Simulation summary

Within PW91, GeSiO₄ (C2) (at p = 4 GPa) (remark: doubtful) is found to have a hole effective mass (harmonic mean over directions) of 3.456 m_e.
Within DFT-r2SCAN, Ge₃SiO₈ (C2) (-1% equibiaxial strain in (001)) is found to have a hole effective mass (harmonic mean over directions) of 2.628 m_e, a strain-induced change in total energy of 0.848 meV per atom and an average in-plane normal stress (+ tensile, − compressive) of -0.568 GPa.
Within DFT-PBEsol, gallium aluminum nitride (GaAlN₂) (P3m1) (-0.5% equibiaxial strain in (0001)) is found to have a hole effective mass (harmonic mean over directions) of 0.621 m_e.
Within LAK, titanium zirconium oxide (TiZrO₄) (R3̄m) (at p = 20 GPa) is found to have a hole effective mass (harmonic mean over directions) of 0.741 m_e.
Within DFT-PBEsol, K4AgAuSbAs (Cm) (+0.75% biaxial strain in the (001) plane) is found to have a hole effective mass (harmonic mean over directions) of 1.381 m_e, a strain-induced change in total energy of 0.416 meV per atom and an average in-plane normal stress (+ tensile, − compressive) of 0.294 GPa.
Ge3Si3N8 (Imm2) (+2% biaxial strain in the (001) plane, other dimensions held) was studied in DFT-PBE, where its hole effective mass (harmonic mean over directions) equals 0.753 m_e, its strain-induced change in total energy equals 12.47 meV per atom and its average in-plane normal stress (+ tensile, − compressive) equals 10.49 GPa.
Within DFT-PBE, Pb2BiTaO6 (Amm2) (+0.8% biaxial strain in the (001) plane) is found to have a hole effective mass (harmonic mean over directions) of 0.640 m_e, a strain-induced change in total energy of 0.784 meV per atom and an average in-plane normal stress (+ tensile, − compressive) of 0.861 GPa.
chromous fluoride (P2₁/c) (+1.5% uniaxial deformation along [100]) was studied in DFT-r2SCAN (remark: doubtful), where its hole effective mass (harmonic mean over directions) equals 5.423 m_e.
SnSiO₄ (Cmmm) (sheared by +4.5% between the [001] and [010] axes) was studied in DFT-PBEsol, where its hole effective mass (harmonic mean over directions) equals 1.333 m_e, its strain-induced change in total energy equals 5.126 meV per atom and its tangential stress equals 3.623 GPa.
Within PBE+D3(BJ), Al₈Te₂Se₃S₃ (P3m1) is found to have a hole effective mass (harmonic mean over directions) of 0.310 m_e.
2H-CuGaO2 (P63/mmc) was studied in DFT-PBEsol (remark: doubtful), where its hole effective mass (harmonic mean over directions) equals 3.113 m_e.
Within DFT (LDA), Ga₄Hg₁₁P₄Cl₁₆ (C2/m) (uniaxially strained by +2% along [001], zero transverse strain) (remark: doubtful) is found to have a hole effective mass (harmonic mean over directions) of 2.224 m_e and a strain-induced change in total energy of 2.029 meV per atom.
Ag2TaNbO6 (R3) (+2% biaxial strain in the (0001) plane, other dimensions held) was studied in DFT-PBEsol, where its hole effective mass (harmonic mean over directions) equals 1.905 m_e, its strain-induced change in total energy equals 9.956 meV per atom and its average in-plane normal stress (+ tensile, − compressive) equals 6.704 GPa.
Within DFT-PBE, AlCuSi₂O₆ (C2/c) is found to have a hole effective mass (harmonic mean over directions) of 5.630 m_e.
Within GFN1-xTB (tight binding), Mo₂S₃Se (C2/m) (+0.8% equibiaxial strain in (100)) is found to have a hole effective mass (harmonic mean over directions) of 1.255 m_e.
Within GLLB-SC, HgS (P3221) (remark: doubtful) is found to have a hole effective mass (harmonic mean over directions) of 1.724 m_e.